| crystal | theory | remark | energy barrier for Mn interstitial or interstitialcy migration along [4-510] [eV] |
|---|---|---|---|
| Mn diffusion along the Σ7 (21-30)[0001] symmetric tilt grain boundary in hcp Ru | RPBE | the same calculation in r2SCAN missed its lab check; may depend on the cell's width | 3.19 |